Ta2NbBe9 [R-3m] was studied in DFT (r2SCAN), where its ħω_p equals 3.49 eV, its vF,rms equals 4.61 ×10⁵ m/s, its electrical resistivity times electron MFP equals 19.4 ×10⁻¹⁶ Ω m², its smallest intraband plasma frequency equals 3.03 eV, its maximum plasma energy ħω_p equals 3.69 eV and its electrical resistivity times electron mean free path (ρ·λ) for transport along the best axis equals 17.8 ×10⁻¹⁶ Ω m².
C6H9N3OS [P21/c] was studied in r2SCAN+rVV10, where its effective mass of electrons at an angle of 5° to the normal of the ab plane equals 2.3 m0, its effective electron mass at 5° to the a direction equals 5.8 m0 and its electron effective mass along the b axis equals 6.0 m0.